Calculations on RbUO3Cl (P21/m) with r²SCAN shifted to the HSE06 gap with spin–orbit coupling yield a refractive index in the long-wavelength limit of 1.81, an optical permittivity ε_opt of 3.29, a 589 nm refractive index of 1.86, an optical anisotropy Δn in the long-wavelength limit of 0.090, a birefringence value (Δn) at λ = 589 nm of 0.111 and a ν_d of 21.

With HSE06, we obtain for monoclinic Br6CdRb2Tl2 (#12) a theoretical min. direct gap of 3.78 eV, a theoretical band-gap energy (incl. SOC) of 3.62 eV and a theoretical minimum direct band gap with spin-orbit coupling of 3.62 eV.

Calculations on orthorhombic Ga4Ir5La2 (#69) with r²SCAN yield a plasma frequency of 3.31 eV, a v_F,rms of 4.30 ×10⁵ m/s, a λ × ρ_0 of 21.8 ×10⁻¹⁶ Ω m², a lowest plasma frequency ω_p of 2.03 eV, a largest intraband plasma frequency of 4.82 eV and a product of bulk resistivity and mean free path (ρ_0λ) along the optimal axis of 11.8 ×10⁻¹⁶ Ω m².

Calculations on Ag2TiTe3O12 (C2/m) with r²SCAN yield a distance between the nearest tellurium and oxygen atoms of 1.88 Å, a distance between the nearest titanium and oxygen atoms of 1.93 Å and a distance between the nearest silver and oxygen atoms of 2.50 Å.